Calculated properties

According to PBE, AuCu3Sn4 (C2/m) has a density of states within about 0.4 eV of the Fermi level of 0.336 states/eV per atom.
At the PBEsol level, C1 Hf2 N2 Zr1 (No. 42) shows a density of states within about 0.4 eV of the Fermi level of 0.230 states/eV per atom.
At the LDA level, a neutral Ge-on-Si antisite in SnSiGe2 (R3m) (28-atom cell) shows a density of states within about 0.4 eV of the Fermi level of 0.091 states/eV per atom.
According to r2SCAN+D3(BJ), Ge1 Se6 Sn2 (No. 164) (remark: doubtful: the average over energy may be far from the value at the Fermi level itself, and can even change the other way) has a density of states within about 0.4 eV of the Fermi level of 0.217 states/eV per atom.
At the PBEsol level, Mo1 P4 Ta1 W2 (No. 25) shows a density of states within about 0.4 eV of the Fermi level of 0.406 states/eV per atom.
At the rSCAN level, As1 In3 N1 P1 (No. 156) shows a density of states within about 0.4 eV of the Fermi level of 0.094 states/eV per atom.
According to PBEsol, neutral Nb$_\text{Pt}$ in A15 Nb$_{3}$Pt (32 atoms per supercell) has a density of states within about 0.4 eV of the Fermi level of 0.973 states/eV per atom.
According to PBE, Mo substituting for Ti in AlB2-type TiB2 (P6/mmm) (1 in 8) has a density of states within about 0.4 eV of the Fermi level of 0.217 states/eV per atom.
At the r2SCAN+SOC level, neutral Vac$_\text{N}$ (next to 3 Mo and 1 W) in Mo1 N2 W1 (No. 156) (36 atoms per supercell) shows a density of states within about 0.4 eV of the Fermi level of 0.635 states/eV per atom.
According to r²SCAN, N substituting for C (site 1 of 6) in HfTaC2 (Cm) (16.7% N) has a density of states within about 0.4 eV of the Fermi level of 0.263 states/eV per atom.
According to TPSS, a neutral Al-on-P antisite in Al2NP (R-3m) (28-atom cell) has a density of states within about 0.4 eV of the Fermi level of 0.138 states/eV per atom.
At the PW91 level, Ni2 Si2 Y1 (No. 139) shows a density of states within about 0.4 eV of the Fermi level of 0.597 states/eV per atom.
At the SCAN level, Mo1 Nb1 Se4 (No. 187) shows a density of states within about 0.4 eV of the Fermi level of 0.377 states/eV per atom.
At the PBEsol level, C$_\text{P}$ in Ga2 N1 P1 (No. 156) (1 of 9 replaced) shows a density of states within about 0.4 eV of the Fermi level of 0.100 states/eV per atom.
At the PBE level, C15 ZrMo$_{2}$ (No. 227) shows a density of states within about 0.4 eV of the Fermi level of 0.614 states/eV per atom.
According to LDA, Ag$_\text{Ni}$ in Co3 Ni1 Si8 (No. 221) (1 of 4 replaced) has a density of states within about 0.4 eV of the Fermi level of 0.281 states/eV per atom.
At the rev-vdW-DF2 level, Sb$_\text{Se}$ (next to 3 Mo) in Mo1 S2 Se2 Ta1 (No. 160) (1 of 8 replaced) (remark: doubtful) shows a density of states within about 0.4 eV of the Fermi level of 0.484 states/eV per atom.
At the PBEsol level, Ga1 In1 Pt1 (No. 216) shows a density of states within about 0.4 eV of the Fermi level of 0.430 states/eV per atom.
According to PBE, a 2D form of Ni1 O1 has a density of states within about 0.4 eV of the Fermi level of 0.851 states/eV per atom, a spin polarisation near the Fermi level of -47.63 % and a largest spin moment on one atom of 0.923 μB.
At the PBE level, ε-FeSi-type NiSi shows a density of states within about 0.4 eV of the Fermi level of 0.365 states/eV per atom.
According to LAK, neutral Vac$_\text{Si}$ in A15 Cr$_{3}$Si (32 atoms per supercell) has a density of states within about 0.4 eV of the Fermi level of 0.636 states/eV per atom.
According to PBE, C2 Ge2 Pb1 Si1 Ta2 (No. 3) (remark: doubtful: the average over energy may be far from the value at the Fermi level itself, and can even change the other way) has a density of states within about 0.4 eV of the Fermi level of 0.314 states/eV per atom.
According to optB88-vdW, C$_\text{N}$ (next to 6 Hf) in Hf3 N4 Zr1 (No. 221) (doped with 12.5% carbon) has a density of states within about 0.4 eV of the Fermi level of 0.295 states/eV per atom.
According to PBE, D019 MgCd$_{3}$ (remark: doubtful) has a density of states within about 0.4 eV of the Fermi level of 0.294 states/eV per atom.
According to LDA, C7 Ge3 Si2 (No. 8) has a density of states within about 0.4 eV of the Fermi level of 0.130 states/eV per atom.
At the r²SCAN level, Cl$_\text{Se}$ (next to 3 Nb) in Nb1 S2 Se2 W1 (No. 156) (doped with 25% chlorine) shows a density of states within about 0.4 eV of the Fermi level of 0.187 states/eV per atom.
At the AM05 level, Ni$_\text{Au}$ (site 2 of 2) in Ag3 Au3 Sn2 (No. 38) (1 of 12 replaced) shows a density of states within about 0.4 eV of the Fermi level of 0.326 states/eV per atom.
According to RPBE, Au$_\text{Ni}$ in C15 HfNi$_{2}$ (No. 227) (1 of 16 replaced) has a density of states within about 0.4 eV of the Fermi level of 0.777 states/eV per atom.
According to revPBE, Bi$_\text{Sb}$ in Ba1 Pt1 Sb1 (No. 187) (1 of 8 replaced) (remark: doubtful) has a density of states within about 0.4 eV of the Fermi level of 0.549 states/eV per atom.
According to PBEsol, Sc$_\text{Zr}$ (site 1 of 2) in Ag1 Zr3 (No. 123) (-1% equibiaxial strain parallel to (001), Sc doping level 4.17%) has a density of states within about 0.4 eV of the Fermi level of 1.239 states/eV per atom.
According to SCAN, Lu$_\text{Na}$ (next to 4 Hg and 4 Na) in Hg1 Na3 (No. 139) (1 of 24 replaced) has a density of states within about 0.4 eV of the Fermi level of 0.473 states/eV per atom.
At the LDA level, Sn$_\text{Al}$ in Al1 As1 In2 Sb2 (No. 156) (1 of 4 replaced) shows a density of states within about 0.4 eV of the Fermi level of 0.119 states/eV per atom.